Computed values

compound  space group  method  result
SrRuO3  Cmcm, #63  r2SCAN  Ru quadrupolar coupling constant CQ (absolute value) 139 MHz; highest nuclear quadrupole resonance frequency of ruthenium 41.7 MHz
Ti2TaPd3  Cmmm  r2SCAN  Ta quadrupolar coupling constant CQ (absolute value) 191 MHz; highest nuclear quadrupole resonance frequency of tantalum 37.8 MHz
CaLaCuTeSe2  Cmcm, #63  r²SCAN+rVV10  La quadrupolar coupling constant CQ (absolute value) 22.9 MHz; highest nuclear quadrupole resonance frequency of lanthanum 4.91 MHz; EFG tensor eigenvalue Vzz for Cu 1.32 ×10²¹ V/m²; asymmetry parameter of the electric field gradient at Cu 0.67; Cu quadrupolar coupling constant CQ (absolute value) 7.00 MHz; highest nuclear quadrupole resonance frequency of copper 3.75 MHz
Rb2NaTlCl6  P21/c, #14  r²SCAN+rVV10  Na quadrupolar coupling constant CQ (absolute value) 0.223 MHz; highest nuclear quadrupole resonance frequency of sodium 0.119 MHz; EFG tensor eigenvalue Vzz for Tl 0.99 ×10²¹ V/m²; asymmetry parameter of the electric field gradient at Tl 0.52